{"formula": "Nb4WC2N3", "sg": "P-6m2", "xc": "DFT (PBE)", "calculated energy band gap [eV]": 0.00}
{"formula": "tetragonal CaAl2HfO6", "sg": "P4/mmm, #123", "xc": "HSE06@PBE", "calculated energy band gap [eV]": 4.00}